Simulation summary

CaGa2SSe3 (space group P1, triclinic)
functional: PET-OMat-S+D3(BJ) (machine-learned potential)
remark: without LO-TO splitting
highest phonon wavenumber at q = 0 (without LO–TO splitting): 350 cm⁻¹

RbKZnTe (space group F-43m, cubic)
functional: DFT-HSE06
remark: without LO-TO splitting
highest phonon wavenumber at q = 0 (without LO–TO splitting): 98 cm⁻¹

In2Al4As3Bi3 (space group P3m1, trigonal)
functional: vdW-DF2
remark: without LO-TO splitting
highest phonon wavenumber at q = 0 (without LO–TO splitting): 309 cm⁻¹

SrH2F4 (space group Fddd, orthorhombic)
functional: DFT-PBEsol
remark: without LO-TO splitting
highest phonon wavenumber at q = 0 (without LO–TO splitting): 1716 cm⁻¹

CrZn12 (space group Im-3, cubic)
functional: DFT-r2SCAN
remark: not the ground state; doubtful; without LO-TO splitting
highest phonon wavenumber at q = 0 (without LO–TO splitting): 249 cm⁻¹

C2H9N11O8 (space group C2/c), at 2 GPa
functional: PET-OMAD-S+D3(BJ) (machine-learned potential)
remark: without LO-TO splitting
highest phonon wavenumber at q = 0 (without LO–TO splitting): 3466 cm⁻¹

Al5P2As2Sb (space group C2, monoclinic)
functional: GFN1-xTB (tight binding)
remark: without LO-TO splitting
highest phonon wavenumber at q = 0 (without LO–TO splitting): 416 cm⁻¹

Hf4CoGa3 (space group Pmm2, orthorhombic)
functional: PET-OMat-S (machine-learned potential)
remark: without LO-TO splitting
highest phonon wavenumber at q = 0 (without LO–TO splitting): 255 cm⁻¹